adsorbate-free Mo(110), surface Mo atom (bonded to 10 Mo, and to 3 C of the adsorbate; level with the adsorbate-free surface's top heavy atom) beside intact adsorbed PhSH, surface concentration Γ = 0.89 nm⁻² / r²SCAN+rVV10 (remark: at best metastable, as a reacted form is lower) / minimum Mo–Mo bond length 2.66 Å / longest Mo–Mo bond length 3.12 Å / distance from Mo to the nearest C atom of the adsorbate 2.19 Å / d_max(Mo–C) to the adsorbate 2.46 Å